A Zn atom (bonded to 4 O; 3.33 Å from the defect) at interstitial H (charge +1; as a hydroxyl; nearest metals In at 2.4 Å, In at 2.6 Å, Zn at 2.8 Å, Zn at 2.8 Å and Ga at 2.8 Å) in amorphous phase of InGaZnO4 (270 K/ps quench) was studied in r2SCAN (remark: such values missed their lab check; a learned potential made the glass; the sign means little, as η is near 1), where its ⁶⁷Zn quadrupole coupling constant (C_Q) equals -23.7 MHz and its electric-field-gradient (EFG) asymmetry η equals 0.97.
A Zn atom (bonded to 4 O; 3.88 Å from the defect) at interstitial H (charge -1; as H on metal; nearest metals Ga at 1.6 Å, Zn at 1.9 Å, Zn at 2.6 Å, Ga at 2.7 Å and Ga at 3.1 Å) in amorphous multicomponent oxide with In, Ga and Zn cations in a mole ratio of 1:3:6 was studied in r2SCAN (remark: such values missed their lab check; a learned potential made the glass; usually not the lowest form at this charge), where its ⁶⁷Zn quadrupole coupling constant (C_Q) equals 20.4 MHz and its electric-field-gradient (EFG) asymmetry η equals 0.42.
A Zn atom (bonded to 4 O; 3.66 Å from the defect) at an O vacancy (charge 0; the missing O was bonded to 1 Ga and 3 Zn; nearest metals Zn at 1.3 Å, Zn at 1.6 Å, Zn at 1.8 Å, Ga at 2.3 Å and Zn at 3.3 Å) in Ga-Zn-O in the amorphous phase (Ga:Zn at. ratio 1:5) was studied in r2SCAN (remark: such values missed their lab check; a learned potential made the glass), where its ⁶⁷Zn quadrupole coupling constant (C_Q) equals 21.2 MHz and its electric-field-gradient (EFG) asymmetry η equals 0.41.
A Zn atom (bonded to 4 O; 3.63 Å from the defect) at interstitial H (charge -1; as a hydroxyl; nearest metals Zn at 2.4 Å, Zn at 2.5 Å, In at 2.6 Å, Zn at 2.7 Å and In at 2.9 Å) in amorphous In-Zn oxide (In:Zn = 1:5) was studied in LAK on r²SCAN geometries (remark: such values missed their lab check; a learned potential made the glass; it may ionize in a larger cell; metals trap two of the electrons, and in HSE06 such forms are almost never as stable as charge +1), where its ⁶⁷Zn quadrupole coupling constant (C_Q) equals -19.6 MHz.
A Zn atom (bonded to 4 O; 3.03 Å from the defect) at an O vacancy holding two H (charge +2; as one H on metal and a hydroxyl; the missing O was bonded to 1 In and 3 Zn; nearest metals Zn at 1.9 Å, Zn at 1.9 Å, In at 2.4 Å, Zn at 2.5 Å and Zn at 3.0 Å) in amorphous In-Zn oxide (In:Zn = 1:3) was studied in r2SCAN (remark: such values missed their lab check; a learned potential made the glass), where its ⁶⁷Zn quadrupole coupling constant (C_Q) equals 8.3 MHz and its electric-field-gradient (EFG) asymmetry η equals 0.70.
A Zn atom (bonded to 4 O; 2.51 Å from the defect) at interstitial H (charge +1; as a hydroxyl; nearest metals Zn at 2.5 Å, Zn at 2.6 Å, In at 2.6 Å, In at 2.6 Å and In at 2.8 Å) in amorphous multicomponent oxide with In, Ga and Zn cations in a mole ratio of 5:1:6 was studied in HSE06 on r²SCAN geometries (remark: such values missed their lab check; a learned potential made the glass), where its ⁶⁷Zn quadrupole coupling constant (C_Q) equals -14.0 MHz.
A Zn atom (bonded to 4 O at 1.96 to 2.11 Å) in amorphous multicomponent oxide with In, Ga and Zn cations in a mole ratio of 1:1:2 (defect-free, quenched sample 6) was studied in LAK on r²SCAN geometries (remark: such values missed their lab check; a learned potential made the glass), where its ⁶⁷Zn quadrupole coupling constant (C_Q) equals 26.6 MHz.
A Zn atom (bonded to 5 O at 1.88 to 2.42 Å) in Ga-Zn-O in the amorphous phase (Ga:Zn at. ratio 1:2) (defect-free, quenched sample 1) was studied in HSE06 on r²SCAN geometries (remark: such values missed their lab check; a learned potential made the glass), where its ⁶⁷Zn quadrupole coupling constant (C_Q) equals -33.8 MHz.
Within HSE06 on r²SCAN geometries, a Zn atom (bonded to 4 O; 3.99 Å from the defect) at interstitial H (charge +1; as a hydroxyl; nearest metals Zn at 2.2 Å, Zn at 2.6 Å, In at 2.6 Å, In at 2.7 Å and In at 2.8 Å) in amorphous In-Ga-Zn oxide (In:Ga:Zn = 4:2:3) (remark: such values missed their lab check; a learned potential made the glass) is found to have a ⁶⁷Zn quadrupole coupling constant (C_Q) of -18.6 MHz.
Within HSE06 on r²SCAN geometries, a Zn atom (bonded to 5 O; 3.57 Å from the defect) at interstitial H (charge -1; as H on metal; nearest metals Ga at 1.6 Å, Ga at 2.5 Å, Ga at 2.8 Å, Ga at 3.0 Å and Ga at 3.3 Å) in Ga-Zn-O in the amorphous phase (Ga:Zn at. ratio 5:1) (remark: such values missed their lab check; a learned potential made the glass; usually not the lowest form at this charge) is found to have a ⁶⁷Zn quadrupole coupling constant (C_Q) of -8.8 MHz.
Within LAK on r²SCAN geometries, a Zn atom (with a share of the trapped electrons; neighbours O at 1.94 and 1.98 Å; nearest metal Ga at 2.43 Å; 1.22 Å from the defect) at an O vacancy holding one H (charge -1; as H on metal; the missing O was bonded to 2 Ga and 1 Zn; nearest metals Zn at 1.2 Å, Ga at 1.8 Å, Ga at 2.2 Å, Zn at 3.1 Å and Zn at 3.6 Å) in amorphous multicomponent oxide with In, Ga and Zn cations in a mole ratio of 1:3:2 (remark: such values missed their lab check; a learned potential made the glass; metals trap two of the electrons, and in HSE06 such forms are almost never as stable as charge +1; includes a lasting rearrangement of the glass) is found to have a ⁶⁷Zn quadrupole coupling constant (C_Q) of 45.7 MHz and an electric-field-gradient (EFG) asymmetry η of 0.25.
Within HSE06 on r²SCAN geometries, a Zn atom (bonded to 4 O; 2.47 Å from the defect) at an O vacancy holding one H (charge +1; as H on metal; the missing O was bonded to 2 In and 2 Zn; nearest metals Zn at 1.7 Å, In at 2.5 Å, In at 2.7 Å, Zn at 2.8 Å and Ga at 3.1 Å) in amorphous multicomponent oxide with In, Ga and Zn cations in a mole ratio of 5:1:3 (remark: such values missed their lab check; a learned potential made the glass; includes a lasting rearrangement of the glass) is found to have a ⁶⁷Zn quadrupole coupling constant (C_Q) of 24.1 MHz.